DFT results

Sr$_{2}$ScNbO$_{6}$ (space group P4/mmm)
functional: rSCAN
computed band gap: 1.03 eV

AuBSe$_{2}$ (space group P3m1), (0001) plane strained biaxially by -3%
functional: PBE+D3(BJ)
density of states within about 0.2 eV of the Fermi level: 0.216 states/eV per atom
energy relative to the unstrained cell: 26.10 meV/atom
mean in-plane stress, positive in tension: -7.933 GPa